LiHS·H2O [Pmn21] by optB86b-vdW -> E_exf 17.2 meV/Å²